{"formula": "orthorhombic ordered Cd0.2Hg0.4Zn0.4Se", "sg": "Imm2, No. 44", "case": "(010) surface plane, 6.3-Å-thick slab", "xc": "HSE06", "conduction band minimum below the vacuum level [eV]": 4.07}
{"formula": "triclinic Hf3In4O12", "sg": "P1, No. 1", "xc": "r2SCAN", "me* [m_e]": 0.34}
{"formula": "hexagonal CuNb6P2", "sg": "P-62m, No. 189", "xc": "LDA (VWN)", "DOS near EF (about ±0.4 eV) [states/eV per atom]": 0.758}
{"formula": "monoclinic HgCd2O3", "sg": "Cc, No. 9", "xc": "r²SCAN+D3(BJ)", "me* [m_e]": 1.67}